First-principles data

Task: estimate the r2SCAN+rVV10 result for Mo(CO)6 adsorbed on a full inhibitor layer of 1-octanethiol (bound by OctSH → C8H17S* + ½ H2; 5.6 per nm²) on clean (100) surface of TiN (1.78 nm² cell).
Answer: minimum O(molecule)–H(inhibitor) distance 2.55 angstrom, Δz of the precursor's Mo from the undisturbed layer's top heavy atom, positive above it 4.0 angstrom and net QTAIM (Bader) charge of the adsorbed species -0.02 e

Task: estimate the r2SCAN+rVV10 result for tricarbonyl(trimethylenemethane)ruthenium adsorbed on a full inhibitor layer of butanoic acid (bound by nPrCOOH → C4H7O2* + ½ H2; 6.3 per nm²) on clean Ru(0001) (1.57 nm² cell).
Answer: minimum O(molecule)–H(inhibitor) distance 2.64 angstrom, Δz of the precursor's Ru from the undisturbed layer's top heavy atom, positive above it 3.8 angstrom and net QTAIM (Bader) charge of the adsorbed species -0.01 e